Simulation summary

potassium lanthanum cadmium bromide KLaCdBr6 (P-31c, #163) / r²SCAN+rVV10 / ⟨V_Bader⟩(K) 22.1 Å3 / ⟨V_Bader⟩(La) 21.8 Å3 / ⟨V_Bader⟩(Cd) 17.0 Å3 / ⟨V_Bader⟩(Br) 42.4 Å3
K5BaNbAs4 (Cc) / r²SCAN+rVV10 / ⟨V_Bader⟩(K) 23.9 Å3 / ⟨V_Bader⟩(Ba) 30.7 Å3 / ⟨V_Bader⟩(Nb) 17.4 Å3 / ⟨V_Bader⟩(As) 48.4 Å3
zirconium gold antimonide Zr2AuSb3 (P-4m2, #115) / r2SCAN meta-GGA / ⟨V_Bader⟩(Zr) 15.3 Å3 / ⟨V_Bader⟩(Au) 23.5 Å3 / ⟨V_Bader⟩(Sb) 28.2 Å3
Ba2Sr3Au2 (C2/m) / r2SCAN meta-GGA / ⟨V_Bader⟩(Ba) 43.5 Å3 / ⟨V_Bader⟩(Sr) 35.3 Å3 / ⟨V_Bader⟩(Au) 52.3 Å3
sodium manganese vanadium fluoride NaMn2VF8 (Cmmm, #65) / r²SCAN+U / ⟨V_Bader⟩(Na) 7.9 Å3 / ⟨V_Bader⟩(Mn) 10.2 Å3 / ⟨V_Bader⟩(V) 7.9 Å3 / ⟨V_Bader⟩(F) 14.9 Å3
intermetallic ScZr2Al (P4/mmm, #123) / r2SCAN meta-GGA / ⟨V_Bader⟩(Sc) 13.1 Å3 / ⟨V_Bader⟩(Zr) 22.0 Å3 / ⟨V_Bader⟩(Al) 26.9 Å3
scandium tungsten boride ScWB4 (Immm, #71) / r2SCAN meta-GGA / ⟨V_Bader⟩(Sc) 8.4 Å3 / ⟨V_Bader⟩(W) 13.0 Å3 / ⟨V_Bader⟩(B) 8.2 Å3
C6H6N2O (P21/c, #14) / r²SCAN+rVV10 / ⟨V_Bader⟩(C) 9.6 Å3 / ⟨V_Bader⟩(H) 4.9 Å3 / ⟨V_Bader⟩(O) 16.6 Å3 / ⟨V_Bader⟩(N) 16.6 Å3